{"compound": "YScSe3", "space_group": "Imm2", "method": "r2SCAN+rVV10", "distance to the next valence band [eV]": 0.09}
{"compound": "Rb3CuGe4", "space_group": "Pmmn", "method": "DFT (r2SCAN)", "distance to the next valence band [eV]": 0.00}